Calculated properties

When an In atom (bonded to 5 O; to 6 O without the defect; 2.52 Å from the defect) at an O vacancy holding one H (charge +1; as H on metal; the missing O was bonded to 1 In, 1 Ga and 1 Zn; nearest metals Ga at 2.0 Å, Zn at 2.0 Å, In at 2.5 Å, Zn at 3.2 Å and In at 3.4 Å) in am-InGaZnO$_{4}$ is calculated with DFT-r2SCAN (remark: such values missed their lab check, which had only other elements; a learned potential made the glass), the ¹¹⁵In quadrupole coupling C_Q (eQV_zz/h) is -155 MHz and the quadrupolar asymmetry is 0.43.